{"formula": "Ti₅Si₃/Si(001) Schottky contact, with Pt segregated at the interface", "xc": "r2SCAN", "specific interfacial energy [J/m2]": 0.42}
{"formula": "Sr₃Ti₂O₇(001)/AlInAs₂(001) [zincblende (100)] interface", "xc": "r2SCAN+rVV10", "interfacial work of separation [J/m2]": 0.85, "minimum interfacial distance [Å]": 2.14, "interface dipole Δ [eV]": -3.08}
{"formula": "NbPt2 on ZnO(000-1)", "xc": "r2SCAN with HSE06 band edges", "remark": "this method failed its lab check", "electron Schottky barrier [eV]": 0.55, "hole Schottky barrier [eV]": 1.94}
{"formula": "ZnFe₂O₄(111) contacted by In(101)", "xc": "r2SCAN+rVV10 with HSE06 band edges", "remark": "this method failed a lab check: a barrier's change between two metals on one substrate", "electron Schottky barrier [eV]": 0.87, "hole Schottky barrier [eV]": 2.02}